First-principles data

Compound  Symmetry  experiment  Method  Result
NbZr₂HfO₈  P4̄m2, no. 115  -  DFT-PBEsol  lattice parameter a 3.565 Å; length of lattice vector c 10.22 Å; theoretical density 7.438 g/cm3; average nearest-neighbor distance 2.062 Å; minimum first-shell distance around Zr 2.071 Å; longest Zr–neighbour distance in the first coordination sphere 2.073 Å
GaRhTi₂  Pmmm, no. 47  -  DFT-PBEsol  lattice parameter a 2.893 Å; unit cell dimension b 3.723 Å; length of lattice vector c 5.462 Å; theoretical density 7.574 g/cm3; average nearest-neighbor distance 2.704 Å
CdB₂HfO₆  R3̄, no. 148  -  DFT-PBEsol  lattice parameter a 4.900 Å; length of lattice vector c 15.59 Å; theoretical density 6.279 g/cm3; average nearest-neighbor distance 1.545 Å; minimum first-shell distance around Cd 2.319 Å; longest Cd–neighbour distance in the first coordination sphere 2.319 Å
ZrTiO4  P-4m2  ZrTiO4 (orthorhombic, Pbcn): density = 5.15 g/cm³ (theoretical density from unit cell)  DFT-PBEsol  lattice parameter a 3.479 Å; length of lattice vector c 5.151 Å; theoretical density 5.409 g/cm3; average nearest-neighbor distance 1.982 Å